Crystal, Case, Functional, Remark, Dissociation energy at 0 K [eV]
gas-phase dissociation GeCl2(NMe2)2⁻ → GeCl(NMe2)2⁻ + Cl, -, ωB97M-V//ωB97X-D3(BJ), not checked against measurements, 2.51
the gas-phase dissociation RhF(OH)⁺ → Rh(OH)⁺ + F, -, ωB97M-V//ωB97X-D3(BJ), not checked against measurements; a ground state's spin is unsure, 2.81
removal of one neutral fluorine atom from gaseous TiOF⁻ to leave TiO⁻, -, ωB97M-V//ωB97X-D3(BJ), not checked against measurements; a ground state's spin is unsure, 6.03
gas-phase dissociation SnH2Et2⁻ → SnHEt2 + H⁻, -, ωB97M-V//ωB97X-D3(BJ), not checked against measurements; the ion is at best metastable, 1.81
gas-phase dissociation BCl(NEtMe)⁺ → BCl + NEtMe⁺ (rearranged), -, ωB97M-V//ωB97X-D3(BJ), not checked against measurements, 2.60
reaction ZrCl(NH2)⁺(g) → ZrCl⁺(g) + NH2(g), -, ωB97M-V//ωB97X-D3(BJ), not checked against measurements, 4.48
removal of one neutral bromine atom from gaseous SiHF2Br⁻ to leave SiHF2⁻, -, ωB97M-V//ωB97X-D3(BJ), not checked against measurements, 2.49
the gas-phase dissociation MoMeCl4⁺ (rearranged) → MoCl4⁺ + CH3, -, ωB97M-V//ωB97X-D3(BJ), not checked against measurements, 1.92
gas-phase dissociation IrCp(C2H4)2⁺ → IrCp(C2H4)⁺ + C2H4, -, ωB97M-V//ωB97X-D3(BJ), not checked against measurements, 1.94
CF3COF⁺ → FCO⁺ + CF3 (gas phase), parent molecule: trifluoroacetyl fluoride, ωB97M-V//ωB97X-D3(BJ), not checked against measurements, 1.02
gas-phase dissociation C2HF5⁻ (much stretched) → C2F5⁻ + H, parent molecule: pentafluoroethane, ωB97M-V//ωB97X-D3(BJ), not checked against measurements; the ion is at best metastable, 1.61
the gas-phase dissociation Ta(NEt2)3⁺ → Ta(NEt2)2⁺ (rearranged) + NEt2, -, ωB97M-V//ωB97X-D3(BJ), not checked against measurements; a ground state's spin is unsure; spin-contaminated, 4.43
dissociation of gas-phase BiF4⁺ into BiF3⁺ and F, -, ωB97M-V//ωB97X-D3(BJ), "not checked against measurements; unsure, as CCSD(T) disagrees", 2.10
the gas-phase dissociation InCpCl2⁻ (rearranged) → InCpCl⁻ (rearranged) + Cl, -, ωB97M-V//ωB97X-D3(BJ), not checked against measurements, 2.59
dissociation of gas-phase GeHI2⁺ into GeHI⁺ and I, -, ωB97M-V//ωB97X-D3(BJ), not checked against measurements, 2.61
the gas-phase dissociation TiCl3(StBu)⁻ → TiCl2(StBu)⁻ + Cl, -, ωB97M-V//ωB97X-D3(BJ), not checked against measurements; far from the other functionals, 4.72